rhombohedral cobalt iodide CoI3 in R-3, No. 148, free-standing 2D crystal, 2 layers / DFT-PBEsol (remark: doubtful) / electron effective mass m*: 5.11 m_0
tetragonal Ba4CaZn intermetallic in P4/mmm, No. 123, (101) face, 8.0 Å film / r2SCAN+rVV10 (remark: doubtful: it includes the strain energy of another functional's geometry) / surface energy σ: 0.52 J m-2
tetragonal beryllium silver tin selenide BeAg2SnSe4 in I-4, No. 82, (100) face, 14.7 Å film / r2SCAN+rVV10 (remark: doubtful: the k-mesh, or the interpolation on it, may be too coarse) / WF: 5.54 eV
Ni5Cu3In4 in P3m1, Au substituting for Cu (next to 5 In and 9 Ni), 1 in 9 / DFT-r2SCAN / lattice parameter along the a axis: 4.273 Å / c-axis lattice parameter: 10.67 Å / doped-site bond distance d_avg, averaged over the 14 nearest neighbours: 2.853 Å / atomic volume change ΔΩ/Ω0: 1.404 %
cubic Sc7In intermetallic in Fm-3m, No. 225, neutral indium-on-scandium antisite defect (next to 2 In and 10 Sc), 32-atom cell / WC / near-Fermi-level density of states (DOS, window half-width ≈ 0.4 eV): 1.589 states/eV per atom
trigonal Cd5ZnSTe5 in P3m1, No. 156, neutral cadmium-site vacancy (site 3 of 5), 36-atom cell / r2SCAN+D4 (remark: doubtful: the moment doesn't fit the electron count, so bands are partly filled on this k-mesh) / calculated largest Eg near the Fermi energy: 0.683 eV / calculated HOMO-LUMO gap: 0.000 eV
monoclinic YZr2Zn9 intermetallic in C2/m, No. 12, hafnium dopant on a zirconium site, 1 in 6 / DFT-PBEsol / near-Fermi-level density of states (DOS, window half-width ≈ 0.4 eV): 0.665 states/eV per atom
tetragonal germanium diselenide in I-42d, No. 122, tin dopant on a germanium site, 1 in 10 / r2SCAN+rVV10 / ΔE_sub: -0.19 eV
monoclinic PdPtNi3 intermetallic in Pm, No. 6 / DFT-r2SCAN / mass density: 12.52 g/cc / average nearest-neighbor distance ⟨dNN⟩: 2.502 Å / lattice parameter along the a axis: 6.340 Å / lattice constant b: 2.668 Å / c-axis lattice parameter: 7.710 Å / angle between the a and c axes of the conventional cell: 103.7 deg
Au3Ag2In2 in P-1, (001) surface, 19.8 Å film / DFT-r2SCAN / WF: 4.00 eV
trigonal indium gallium aluminum nitride InGaAl6N8 in P3m1, No. 156, silicon dopant on an aluminum site (site 5 of 6), 16.7% Si / PBEsol+D3(BJ) (remark: doubtful) / net spin magnetisation per cell: 0.193 Bohr magnetons / maximum local spin moment: 0.104 Bohr magnetons
tetragonal Sr2PdIn2Sn4 intermetallic in I4/mmm, No. 139, barium dopant on a strontium site, 1 in 8 / DFT-PBEsol / near-Fermi-level density of states (DOS, window half-width ≈ 0.4 eV): 0.477 states/eV per atom
LaAgCu in C2/m, (100) surface, 8.1 Å film / DFT-r2SCAN / surface energy σ: 1.17 J m-2
triclinic H3Sn2PCO3Cl2 in P-1, No. 2, arsenic dopant on a carbon site, 1 in 4 / DFT (LDA) / net spin magnetisation per cell: 1.001 Bohr magnetons / maximum local spin moment: 0.188 Bohr magnetons
orthorhombic LaNi2Al5 intermetallic in Immm, No. 71, zinc dopant on a nickel site, 1 in 8 / DFT-PBEsol / ΔE_sub: 1.34 eV
BaCd, (110) film, about 9 Å thick / DFT-PBEsol / near-Fermi-level density of states (DOS, window half-width ≈ 0.2 eV): 0.954 states/eV per atom
LaRu2B2, (010) film, about 9 Å thick, with Ce for the outermost La / DFT-PBEsol / WF: 4.27 eV
Ba4Pb2HfO8 in I4/mmm / DFT-HSE06 / heat of formation: -2.41 eV atom⁻¹
B1 scandium arsenide, (001) face, 8.1 Å film / DFT-r2SCAN / near-Fermi-level density of states (DOS, window half-width ≈ 0.2 eV): 0.101 states/eV per atom
rhombohedral Sr2IrZn intermetallic in R3m, No. 160 / MACE-MPA-0 (machine-learned potential) / mean atomic volume: 32.9 Å3/atom
tetragonal magnesium copper aluminum selenide Mg2CuAlSe4 in I-42m, No. 121, sodium dopant on a magnesium site, 1 in 8 / PET-MAD-S 1.6 (machine-learned potential) / ΔE_sub: 1.12 eV
orthorhombic Zn2CuAg12 intermetallic in Immm, No. 71 / MACE-MPA-0 (machine-learned potential) / heat of formation: 0.00 eV atom⁻¹
tetragonal ordered In0.2Al0.8P in I-4, No. 82, (100) face, 13.1 Å film / rMS-RPBEl (remark: doubtful: it includes the strain energy of another functional's geometry) / surface energy σ: 1.50 J m-2
tetragonal neodymium nickel antimonide NdNiSb2 in P4/nmm, No. 129 / DFT-PBEsol / mean atomic volume: 22.4 Å3/atom